Compound  System  Theory  Remark  Result
a-InGaZnO (In:Ga:Zn = 5:1:6)  Zn atom (neighbours O at 1.95, 1.99, 2.03 and 2.05 Å; nearest metal In at 3.02 Å; 2.24 Å from the defect) at interstitial H (charge +1; as a hydroxyl; nearest metals Zn at 2.2 Å, Zn at 2.5 Å, In at 2.6 Å, In at 2.7 Å and Ga at 2.9 Å)  r²SCAN  not checked against measurements; a learned potential made the glass; without the cell's charged background, about 0.2 eV higher per unit of positive charge; with the core hole its sign may differ  initial-state Zn 1s core-level shift (CLS) from the mean Zn binding energy in the defect-free film 0.36 eV; Zn 1s BE shift (initial state only, same atom, defective minus pristine) 0.38 eV
Si-terminated fluorite NiSi2(111) / 7 atomic planes of Ta-terminated rock-salt TaN(111) / Si-terminated fluorite NiSi2(111) junction  layers given from bottom to top, coincidence supercell of 3:4:3 surface cells, strain ≤ 3%, close-packed directions rotated by 30° then 30° from one crystal to the next, both leads in the same orientation  RPBE  the same calculation in r2SCAN missed its lab check; an idealized interface  W_ad between TaN and the overlying NiSi2 2.88 J m-2
gas-phase conversion of Rh(CH2CHCH2)3 to Rh(CH2CHCH2)2(HCOO) via protonolysis by HCOOH with release of CH3CHCH2  -  transition-state theory with Eckart tunneling on PBE0-D3(BJ)//ωB97X-D3(BJ)  the same calculation in ωB97M-V missed its lab check on rates; part of the path wasn't followed, so the barrier may be higher  log10 of the bimolecular rate constant in cm³/(molecule·s) at 100 °C (high-pressure limit) -21.9; log10 of the bimolecular rate constant in cm³/(molecule·s) at 200 °C (high-pressure limit) -20.6; log10 of the bimolecular rate constant in cm³/(molecule·s) at 300 °C (high-pressure limit) -19.6; log10 of the bimolecular rate constant in cm³/(molecule·s) at 400 °C (high-pressure limit) -18.9
the gas-phase ion-pair formation e⁻ + GeF3Cl → GeF2Cl⁺ + F⁻ + e⁻  -  ωB97M-V//ωB97X-D3(BJ)  not checked against measurements  thermochemical reaction threshold ΔE(0 K) 11.25 eV
SiH(NMe2)3 adsorbed on Si(111), with one H on each top Si atom  not dissociated, surface concentration 0.87E14 cm-2  r2SCAN+rVV10  -  Bader charge on the adsorbate (net, positive for electron loss) -0.01 e; vacuum level shift upon adsorption -0.33 eV
the reaction CHC* → CH* + C* on Ru(0001) precovered with 5.9 I per nm²  1.02 nm² cell  RPBE//rev-vdW-DF2  -  activation energy from the adsorbed reactant 1.15 eV; reverse reaction barrier with respect to separately adsorbed products 1.40 eV; E_TS(covered) − E_TS(clean), both relative to the gas phase 1.40 eV
isolated neutral F–Ba diatomic system  state: lowest found, energy reference: free atoms  scalar-relativistic r2SCAN  not checked against measurements  pair interaction energy at an interatomic distance of 0.2 Å 8941.6 eV; pair interaction energy at an interatomic distance of 0.25 Å 5501.0 eV; pair interaction energy at an interatomic distance of 0.3 Å 3642.8 eV; pair interaction energy at an interatomic distance of 0.35 Å 2537.6 eV; pair interaction energy at an interatomic distance of 0.4 Å 1803.7 eV; pair interaction energy at an interatomic distance of 0.45 Å 1301.1 eV
dissociation of adsorbed CH3C(N)NH into adsorbed CH3C(N)N and H on the Al/Co-terminated CoAl(110) surface  -  RPBE//rev-vdW-DF2  -  activation energy from the adsorbed reactant 1.05 eV
the gas-phase dissociative ionization e⁻ + SiF3(StBu) → SiF2(StBu)⁺ + F + 2 e⁻  -  B2GP-PLYP-D3(BJ)//ωB97X-D3(BJ)  not checked against measurements  thermochemical reaction threshold ΔE(0 K) 13.91 eV
SiH3N(CH3)2 adsorbed on C49 TiSi2(021) with Si termination (a < c < b setting)  -  rev-vdW-DF2  the surface itself rearranges  ZPE change on adsorption 0.02 eV; Bader charge on the adsorbate (net) -0.88 e; Δφ on adsorption at 1.36 nm² per adsorbate -0.83 eV; upper end of the adsorbate's harmonic vibrational spectrum 3018 cm-1
interstitial O in amorphous In-Ga oxide (In:Ga = 1:1)  at a site where it rests at charge 0 as a peroxide ion, with O bonded to Ga at 1.93 Å, and O bonded to Ga at 1.87 Å, Ga at 1.91 Å, Fermi level at the conduction band minimum, against ½O2  DD-PBE0  a learned potential made the glass; not checked against measurements, and a related check on crystals missed; one site in one model  ΔE_f (charge 0) 1.37 eV; ΔE_f (charge -2) -1.38 eV
C6H6* + O* → cyclo[CCHCHCHCHCH]* + OH* on the Ir(211) surface  -  r2SCAN+rVV10//rev-vdW-DF2  the same calculation in rev-vdW-DF2 missed its lab check  reaction barrier referenced to the separately adsorbed reactants 1.80 eV